Calculated properties

At the PBEsol+D4 level, AlInGaBAs4 (Pm) (remark: doubtful: the gap is so narrow that the bands may be inverted) shows an electron band mass of 0.20 m0.
At the GGA-PBEsol level, Zn7S2Se3Te2 (R3m) shows an electron band mass of 0.10 m0.
According to LDA, WZn3N4 (I-42m) (remark: doubtful) has an electron band mass of 0.63 m0.
According to GGA-PBEsol, Sn3SiO8 (Immm) has an electron band mass of 0.22 m0.
According to r²SCAN, MnGeF6 (P-1) has an electron band mass of 0.60 m0.
According to GGA-PBEsol, Li2MgSiSe3S (P1) (remark: doubtful) has an electron band mass of 0.52 m0.
At the GGA-PBEsol level, In4Al3PAs6 (R3m) shows an electron band mass of 0.04 m0.
According to r²SCAN, ScTlCl2F4 (C2/m) (remark: doubtful) has an electron band mass of 1.00 m0.
According to r2SCAN+D3(BJ), Mg2SiSe4 (Fd-3m) has an electron band mass of 0.13 m0.
At the r2SCAN+rVV10 level, Hf2GeS4Se2 (Cm) shows an electron band mass of 0.66 m0.
According to LDA, Cs2GeCl2Br2 (I4/mmm) has an electron band mass of 0.26 m0.
According to HISS, Al2Ga4N3P3 (P3m1) has an electron band mass of 0.21 m0.
At the LDA level, Na2Mg2AsBi (P4mm) shows an electron band mass of 0.07 m0.
At the TASK level, MgRbN3O6 (R3) (remark: doubtful) shows an electron band mass of 4.60 m0.
According to GGA-PBEsol, half-Heusler PdZrGe has an electron band mass of 0.68 m0.
According to GGA-PBEsol, Al2Ga5InP8 (R3m) (remark: doubtful) has an electron band mass of 0.33 m0.
At the BLYP level, titanium orthosilicate (TiSiO4) (Cmmm) shows an electron band mass of 0.84 m0.
At the HSE06 level, InGa5BN7 (R3m) shows an electron band mass of 0.22 m0.
At the r2SCAN+D3(BJ)-ATM level, In5YO9 (Cm) shows an electron band mass of 0.23 m0.
According to GGA-PBEsol, GaZn3ScO6 (R3m) has an electron band mass of 0.28 m0.
According to HISS, AlInAu2S2Se2 (P1) has an electron band mass of 0.62 m0.
At the HSE06 level, Mg3Zn3S2Te4 (Cm) shows an electron band mass of 0.19 m0.
According to GGA-PBEsol, Zn3HgCd2Te6 (P3m1) has an electron band mass of 0.04 m0.
According to HLE16, In2LiKSe4 (I-4) has an electron band mass of 0.47 m0.
According to TASK, B3PAsSb (P3m1) has an electron band mass of 0.29 m0.
According to GGA-PBEsol, PdCaAs2O6 (R3) (remark: doubtful: the cell may not be fully relaxed) has an electron band mass of 1.07 m0.
According to r2SCAN+D3(BJ), Bi3SbTe4I4 (P3m1) has an electron band mass of 0.36 m0.
According to r²SCAN, CdAgLaSb2 (P3m1) has an electron band mass of 0.31 m0.
According to BEEF-vdW, Sr2SbCl (R-3m) has an electron band mass of 0.28 m0.
According to r²SCAN, Hg3MgSe2Te2 (Cmm2) (remark: doubtful: the gap is so narrow that the bands may be inverted) has an electron band mass of 0.03 m0.
According to HSE06, Li5NI2 (Immm) has an electron band mass of 0.43 m0.
According to r²SCAN, SnSr2S4 (P2_1/m) has an electron band mass of 0.47 m0.